Simulation summary

We ran PBEsol on YAl₃N₄ (space group C2/m) and found that its average Y-site bond length (3 nearest neighbors) is 2.193 Å. When YAlN₂ (space group C2) is calculated with PBEsol, the average Y-site bond length (3 nearest neighbors) is 2.220 Å.